Computed values

Calculations on PtIn [P6_3/mmc] with DFT-LDA yield a near-Fermi-level density of states (DOS, window half-width ≈ 0.2 eV) of 0.319 states/eV per atom and a Fermi-surface average of vF of 8.978 10⁵ m/s.